* reactant complex of the gas-phase ligand exchange Ni(acac)2 + BH3 → NiH(acac) + BH2OC(CH3)(CHC(CH3)(O)), triplet; acac: acetylacetonate: ωB97X-D3(BJ) length of the additional Ni-B bond between the two reactants 2.78 Å, MBO of the extra Ni–B bond between the two reactants 0.16, length of the additional C-B bond between the two reactants 1.71 Å, MBO of the extra C–B bond between the two reactants 0.72, Σq_Hirshfeld (atoms of reactant 1) 0.33 e, net spin population on the first reactant fragment 1.95